Crystal, Case, Theory, Remark, Interstitial segregation energy from bulk CoSi2 at the lowest-energy segregation site (negative if exothermic) [eV]
interstitial H at the Σ3 (112)[1-10] symmetric tilt grain boundary in fluorite CoSi2, one impurity atom per 1.04 nm², RPBE, not checked against measurements, -0.43
interstitial N at the coincidence interface of Si-terminated CoSi2(111) with N-terminated WC-type TaN(0001), "A = 0.86 nm² per solute, coincidence lattice of 7:12 surface meshes, azimuthal rotation 10.9°, TaN strained by -2.2% and -2.2%", GGA-PBEsol, "not checked against measurements; an idealized interface, with no sites tried inside the TaN; a lower structure may exist; the clean interface may be only metastable", -2.06
interstitial O at the coincidence interface of Si-terminated CoSi2(111) with two sheets of graphene, "1 solute atom/1.10 nm², supercell matching 3:7 surface cells, rotation θ = 10.9°, ε(graphene) = 0.1%, 0.1%", rev-vdW-DF2, "not checked against measurements; an idealized interface, with no sites tried inside the graphene", -1.36
interstitial O at the coincidence interface of Si-terminated CoSi2(111) with bcc Ta(110), "A = 1.22 nm² per solute, coincidence lattice of 5:8 surface meshes, azimuthal rotation 24.7°, Ta strained by 0.5% and -1.5%", r²SCAN, "not checked against measurements; an idealized interface, with no sites tried inside the Ta", -2.86
O in an interstitial site at the Si-terminated CoSi2(111)–Ru(0001) coincidence boundary, "A = 0.86 nm² per solute, coincidence lattice of 7:13 surface meshes, azimuthal rotation 5.2°, Ru strained by 2% and 2%", RPBE, "not checked against measurements; an idealized interface, with no sites tried inside the Ru", -0.82